Computed values

Cl4CsIn2Tl (P2/m) | r²SCAN (remark: doubtful) | electron effective mass 0.46 m_e
ClN3 (Cmc21), at 2 GPa | HSE06+D3 | longest distance from Cl to its first shell of neighbours 1.716 Å | change in volume -15.54 %
CGd2N2O2 (P-3m1) | r2SCAN-L | largest spin moment on one atom 6.737 μB
Ag2Ga2Y (I4/mmm), at 2.5 GPa | r²SCAN | change in volume -2.553 %